{"compound": "CuZnTaTe4", "space_group": "I222", "method": "r²SCAN+rVV10", "formation energy per atom [eV per atom]": -0.31}
{"compound": "PtRhSe2Cl2", "space_group": "P21/m", "method": "rev-vdW-DF2", "formation energy per atom [eV per atom]": -0.54}
{"compound": "σ-OsW₂", "method": "r²SCAN", "formation energy per atom [eV per atom]": 0.02}
{"compound": "GeB₆", "space_group": "R-3m", "method": "r²SCAN", "formation energy per atom [eV per atom]": 0.09}
{"compound": "PbGaF7", "space_group": "P21", "method": "r²SCAN", "formation energy per atom [eV per atom]": -2.40}
{"compound": "Ti₁₁Ge₄N₁₈", "space_group": "C2/m", "method": "r²SCAN", "formation energy per atom [eV per atom]": -1.28}
{"compound": "NaAlSe2", "space_group": "I-42d", "method": "r²SCAN", "formation energy per atom [eV per atom]": -1.23}
{"compound": "InLi₅As₂Te", "space_group": "I-4m2", "method": "r²SCAN+rVV10", "formation energy per atom [eV per atom]": -0.86}
{"compound": "Zr₂TlAsTe₂", "space_group": "P-3m1", "method": "r²SCAN+rVV10", "formation energy per atom [eV per atom]": -1.01}
{"compound": "Rh₂GaBi intermetallic", "space_group": "P4/nmm", "method": "r²SCAN", "formation energy per atom [eV per atom]": -0.40}
{"compound": "MgPH", "space_group": "C2", "method": "HSE", "formation energy per atom [eV per atom]": -0.44}
{"compound": "sodium copper phosphide (Na₂CuP)", "space_group": "Cmcm", "method": "r²SCAN", "formation energy per atom [eV per atom]": -0.48}
{"compound": "magnesium tin telluride (Mg₂SnTe₃)", "space_group": "P6₃/mmc", "method": "r²SCAN+rVV10", "formation energy per atom [eV per atom]": -0.72}
{"compound": "rhodium iridium platinum phosphide (Rh₂Ir₂Pt₄P₃)", "space_group": "I4₁md", "method": "r²SCAN", "formation energy per atom [eV per atom]": -0.50}
{"compound": "yttrium molybdenum oxide (Y₂Mo₃O₁₂)", "space_group": "C2/c", "method": "r²SCAN", "formation energy per atom [eV per atom]": -2.73}
{"compound": "Nd₈SiO₃₂As₇", "space_group": "I222", "method": "r²SCAN", "formation energy per atom [eV per atom]": -2.62}